First-principles data

PbZrO4 (space group I-4m2) was studied in r²SCAN, where its lowest optical phonon at the zone centre (negative if imaginary) equals 115.2 cm⁻¹, its mean lattice thermal conductivity at 300 K equals 8.032 W/(m K), its lattice thermal conductivity across the c axis at 300 K equals 10.29 W/(m K) and its mean lattice thermal conductivity at 300 K with a single isotope of each element equals 8.063 W/(m K).
LaRbSe2 (space group P-3m1) was studied in r²SCAN (remark: doubtful: the result may have an error that comes from the set-up or the analysis), where its lowest optical phonon at the zone centre (negative if imaginary) equals 33.60 cm⁻¹.
Ga2Ca3O6 (space group I4/mmm) was studied in r2SCAN+D3(BJ)-ATM, where its lowest optical phonon at the zone centre (negative if imaginary) equals 92.22 cm⁻¹, its mean electronic relative permittivity equals 3.714, its long-wavelength refractive index (mean over directions) equals 1.927 and its birefringence (extraordinary less ordinary index) equals -0.044.
Within vdW-DF2, GeZr2S3Se3 (space group P3m1) is found to have a lowest optical phonon at the zone centre (negative if imaginary) of 17.12 cm⁻¹.
Ag3Ti2Hf (space group P4/mmm) (on the lattice of HfTi2Zn3) was studied in GGA-PBEsol, where its lowest optical phonon at the zone centre (negative if imaginary) equals 89.41 cm⁻¹.
Within BEEF-vdW, CuIn2 (space group Fm-3m) is found to have a lowest optical phonon at the zone centre (negative if imaginary) of 109.8 cm⁻¹.
In2Al2N2PAs (space group Pmm2) (+2% biaxial strain in the (100) plane, other dimensions held) was studied in HSE, where its lowest optical phonon at the zone centre (negative if imaginary) equals 85.58 cm⁻¹.
Within GGA-PBEsol, AuV5 (space group Cmmm) is found to have a lowest optical phonon at the zone centre (negative if imaginary) of 115.9 cm⁻¹.
Within HSE12, PdAu2Cr (space group P4/mmm) is found to have a lowest optical phonon at the zone centre (negative if imaginary) of 96.95 cm⁻¹.
Within PET-OMAD-S (machine-learned potential), Mg4IrCu (space group I422) (at 7.5 GPa) is found to have a lowest optical phonon at the zone centre (negative if imaginary) of 128.7 cm⁻¹.
Mo2SnS5Se (space group Cm) (-1% biaxial strain in the (001) plane) was studied in rVV10, where its lowest optical phonon at the zone centre (negative if imaginary) equals 73.57 cm⁻¹.
Within HSE, ordered Y2Si0.5Ge0.5S (space group I-4m2) is found to have a lowest optical phonon at the zone centre (negative if imaginary) of 101.2 cm⁻¹.